{"formula": "α-cristobalite SiO2(101) with 4.9 Q³ silanols/nm²", "case": "C atom (in C2H6Al; bonded to 3 H and C) of the adsorbed product of the step O-AlEt2* → O-AlHEt* + CH2=CH2 (earlier: AlEt3 monomer binds at O-H and loses Et as C2H6), coverage 0.61 per nm²", "xc": "PBEsol ΔSCF on r2SCAN+rVV10 geometries", "remark": "its lab check passed, but had no case like this; the product may have lower forms", "core-level C 1s binding energy (from the vacuum level of the adsorbate-free surface, calibrated to one measured line) [eV]": 289.66}